Computed values

- Si$_{5}$C$_{3}$ (No. 215): revPBE ΔE$_{mix}$ vs. Fd$\bar{3}$m Si and Fd$\bar{3}$m C 159.3 meV atom⁻¹
- 3C-SiC: PBE (remark: doubtful: it includes the strain energy of another functional's geometry) ΔE$_{mix}$ vs. Fd$\bar{3}$m Si and Fd$\bar{3}$m C -269.1 meV atom⁻¹